a (0001)-oriented trigonal Nb₂Au₂C surface (P3̄m1) was studied in r2SCAN, where its vacuum work function equals 4.86 eV.